DFT results

Within WC, Cd2Hg2SeTe3 [P3m1, trigonal] (remark: doubtful: it includes the strain energy of another functional's geometry) is found to have an E_f of -0.3 eV/atom. Cd2SnZn2Te5 [Cc, monoclinic] was studied in PBEsol, where its E_f equals -0.3 eV/atom. Within MS2, Ag4Bi3SbO4S4 [I4mm, tetragonal] (remark: doubtful: it includes the strain energy of another functional's geometry) is found to have an E_f of -0.6 eV/atom. Zn5In2Se8 [I-4m2, tetragonal] was studied in GAM (remark: doubtful: it includes the strain energy of another functional's geometry), where its E_f equals -0.5 eV/atom.